DFT results

- HfO<sub>2</sub> (space group No. 29), C<sub>O</sub>-Sc<sub>Hf</sub> complex, charge 0, spin 1/2, on the O site with 3 Hf at a mean 2.10 Å, about C1 symmetry, nucleus: O with 3 Hf at 2.04 to 2.12 Å, 2.65 Å from the atom with the most spin: PBEsol on HSE06 geometries (remark: this charge is never the stable one; the electron may be partly the host's own) isotropic hyperfine interaction with the oxygen-17 nucleus -7.29 MHz, electron–nuclear dipolar coupling constant T for ¹⁷O (A∥ = A<sub>iso</sub> + 2T) -3.95 MHz, ¹⁷O C<sub>Q</sub> 1.49 MHz, N↑ − N↓ in the atom's Voronoi cell 0.029 electrons
- monoclinic ZrO<sub>2</sub> (space group No. 14), Ca<sub>Zr</sub>-Ti<sub>Zr</sub> complex, charge -1, spin 1/2, about C1 symmetry, nucleus: O with 3 Zr at 2.06 to 2.15 Å, 2.74 Å from the atom with the most spin: r2SCAN on HSE06 geometries (remark: this charge is never the stable one; in a test radical the isotropic part was over 25% off the all-electron value) isotropic hyperfine interaction with the oxygen-17 nucleus -5.25 MHz, electron–nuclear dipolar coupling constant T for ¹⁷O (A∥ = A<sub>iso</sub> + 2T) -4.36 MHz